Computed values

Formula & Symmetry & Case & Theory & Remark & Result \\
\hline
Ru2Co3Ni3 & P-4m2 & on the lattice of Fe2Co3Ni3 & DFT-PBE & - & DOS near E_F (about ±0.2 eV) 1.476 states/eV per atom; spin polarisation of the electronic states near the Fermi level -6.54 %; max. atomic spin moment m_s 1.228 μB \\
Cu2AgSn & Fm-3m & +2.25% biaxial strain in the (001) plane, other dimensions held & WC & - & DOS near E_F (about ±0.2 eV) 0.221 states/eV per atom; average Fermi velocity 12.00 10⁵ m/s; E_strain 11.33 meV per atom; mean in-plane normal stress in the tension-positive convention 4.881 GPa \\
HfNbSe₂Te₂ & - & two-dimensional (2D) nanosheet & rVV10 & - & DOS near E_F (about ±0.2 eV) 0.519 states/eV per atom \\
tetragonal YFe₂Si₂ & I4/mmm & +2% biaxial strain in the (001) plane & DFT (LDA) & - & DOS near E_F (about ±0.2 eV) 0.802 states/eV per atom \\
rhombohedral Ga₄SbP₄As & R3m & - & DFT (LDA) & - & DOS near E_F (about ±0.2 eV) 0.298 states/eV per atom \\
PtNiTe2 & R3m & - & PBE+D3(BJ) & - & DOS near E_F (about ±0.2 eV) 0.515 states/eV per atom; average Fermi velocity 7.065 10⁵ m/s \\
cubic LaIr₂ & Fd3̄m & -4.5% biaxial strain in the (001) plane & WC & - & DOS near E_F (about ±0.2 eV) 0.618 states/eV per atom \\
cubic ordered GaSb₀.₇₅P₀.₂₅ & P4̄3m & +1% biaxial strain in the (001) plane & DFT-PBEsol & - & DOS near E_F (about ±0.2 eV) 0.021 states/eV per atom; E_strain 1.114 meV per atom; mean in-plane normal stress in the tension-positive convention 0.903 GPa \\
orthorhombic Sr₃Ca₃Au₂ZnHg & Amm2 & +2.4% biaxial strain in the (001) plane, other dimensions held & DFT (LDA) & doubtful & DOS near E_F (about ±0.2 eV) 0.571 states/eV per atom \\
tetragonal BaCuTiO₄ & I4mm & at 6 GPa & DFT-PBEsol & - & DOS near E_F (about ±0.2 eV) 0.091 states/eV per atom \\
trigonal SnReSSe₃ & P3m1 & - & PBE+D3(BJ) & - & DOS near E_F (about ±0.2 eV) 0.558 states/eV per atom \\
MgInP2C2 & Pmm2 & - & DFT-PBE & doubtful & DOS near E_F (about ±0.2 eV) 0.288 states/eV per atom \\
trigonal Pt₃TeSe₅ & P3m1 & - & LDA (VWN) & - & DOS near E_F (about ±0.2 eV) 0.303 states/eV per atom \\
trigonal ordered ReSe₁.₅Te₀.₅ & P3m1 & at 4 GPa & DFT-PBE & - & DOS near E_F (about ±0.2 eV) 0.803 states/eV per atom \\
InBi & P4/nmm & - & DFT-r2SCAN & - & DOS near E_F (about ±0.2 eV) 0.259 states/eV per atom \\
Ga4NAs3 & Cmmm & on the lattice of In4NAs3 & DFT-PBE & - & DOS near E_F (about ±0.2 eV) 0.565 states/eV per atom \\
orthorhombic PtSi & Pnma & - & DFT-PBEsol & - & DOS near E_F (about ±0.2 eV) 0.225 states/eV per atom; Voigt–Reuss–Hill shear modulus 76.17 GPa; aggregate Young's modulus Y (VRH) 202.4 GPa \\
tetragonal Ga₂SbPAs₂ & I4̄m2 & - & DFT-PBEsol & - & DOS near E_F (about ±0.2 eV) 0.436 states/eV per atom \\
tetragonal BaFe₂SnO₆ & P4/mmm & at 1.5 GPa & LDA+U & - & DOS near E_F (about ±0.2 eV) 0.287 states/eV per atom; spin polarisation of the electronic states near the Fermi level 61.54 %; max. atomic spin moment m_s 3.776 μB \\
tetragonal Sr₂Ti₂As₂OF₂ & I4/mmm & - & LDA+SOC & - & DOS near E_F (about ±0.2 eV) 0.433 states/eV per atom \\
C15 ScAl₂ & Fd3̄m & - & SCAN & - & DOS near E_F (about ±0.2 eV) 0.553 states/eV per atom \\
rhombohedral Cu₃Rh & R3̄m & - & DFT (LDA) & - & DOS near E_F (about ±0.2 eV) 0.690 states/eV per atom; average Fermi velocity 4.155 10⁵ m/s \\
orthorhombic Ag₄Cu₃In₃ & Amm2 & at 10 GPa & DFT-PBEsol & - & DOS near E_F (about ±0.2 eV) 0.263 states/eV per atom \\
Sr2TiNbO6 & P4/mmm & at 8 GPa & DFT-PBE & - & DOS near E_F (about ±0.2 eV) 0.190 states/eV per atom \\